First-principles data

formula, case, theory, remark, number of electrons that the defect gives the bottom electrode's own atoms (Bader), number of electrons that the defect gives the top electrode's own atoms (Bader), Bader charge of the moved O [e], depth of the moved O past the electrode's first metal plane [Å]
shorted FeCAP made of (001)-oriented Pca21 Hf₀.₅Zr₀.₅O₂ and V(110) electrodes, "8 cation planes thick, ordered alloy, bcc V strained to fit the film, abrupt single-domain model, polarization counted from cubic fluorite, polarized from bottom to top, with one O moved from the film's outermost layer into the electrode at the bottom interface, one per 79 Å², neutral cell", r²SCAN+rVV10, not checked against measurements, -0.07, -0.45, -1.38, 3.04